Calculated properties

According to r²SCAN+rVV10, SrBr₂O₆ [Fdd2, orthorhombic] has a formation energy from the elements of -0.8 eV atom⁻¹. According to DFT-r2SCAN, GaGeO(BO3) [Pnma] has a formation energy from the elements of -2.0 eV atom⁻¹.